Computed values

r2SCAN+U predicts that KNaUF6 [P-3] has a Bader volume averaged over K sites of 18.4 Å^3, a Bader volume averaged over Na sites of 8.8 Å^3, a Bader volume averaged over U sites of 15.0 Å^3 and a Bader volume averaged over F sites of 14.4 Å^3. r2SCAN+rVV10 shifted to the HSE06 gap predicts that triclinic C12H38B4N2O6 [P-1] has a n_∞ of 1.56, an optical permittivity ε_opt of 2.43, a 589 nm refractive index of 1.57, a birefringence in the long-wavelength limit of 0.036, an optical anisotropy Δn (589 nm) of 0.037 and an Abbe no. of 68.